Calculated properties

When CdPdCa2 (010) [Amm2] (6.2 Å film) is calculated with revPBE, the density of electronic states g(E) within roughly 0.2 eV on either side of the Fermi level is 0.490 states/eV per atom.

When H_{i}^0 in Ti3La4O12 [R-3] (38-atom cell) is calculated with DFT-r2SCAN (remark: doubtful: the moment doesn't fit the electron count, so bands are partly filled on this k-mesh), the net magnetic moment of the simulation cell (spin only) is 0.502 μB and the largest on-site spin moment is 0.195 μB.

We ran DFT-PBE on CdSnS3 [R-3] and found that its enthalpy of formation is -0.4 eV/atom.

When LaSO (110) [Cmce] (13.4 Å film) is calculated with PBEsol+D3(BJ), the ionization potential is 3.6 eV.

When Cu2La (10-11) [P6/mmm] (13.2 Å film) is calculated with AM05 (remark: doubtful: it includes the strain energy of another functional's geometry), the specific surface energy is 1.2 J m⁻².

When Cl_{Se} (site 4 of 7) in ordered AlSe0.875S0.125 [P3m1] (1 in 28) is calculated with PBE+D3(BJ), the a-axis length is 3.704 angstrom, the c is 32.38 angstrom, the doped-site bond distance d_avg, averaged over the 3 nearest neighbours is 2.590 angstrom and the volume change per atom is -0.224 %.

When a two-dimensional (2D) nanosheet of ReMo2VS8 is calculated with DFT-r2SCAN, the ionization potential is 5.9 eV.

We ran DFT-PBEsol on the (110) surface of In4AlN5 [C2/m] (6.1 Å film) and found that its specific surface energy is 1.8 J m⁻².

When a two-dimensional (2D) nanosheet of Bi2Te2Se is calculated with DFT-HSE06 (remark: doubtful), the ionization potential is 6.3 eV.

We ran DFT-PBEsol on the (11-20) surface of MgInAlO4 [R3m] (8.2 Å film) and found that its specific surface energy is 1.3 J m⁻².

We ran r²SCAN+D3(BJ) on a sheet of In2SeS [P3m1] (1 layer) (remark: doubtful) and found that its ionization potential is 6.6 eV.

When Zr_{La} in Ru3LaSi2 [P6/mmm] (1 in 9) is calculated with MACE-MPA-0 (machine-learned potential) (remark: doubtful), the energy of substitution is 0.7 eV.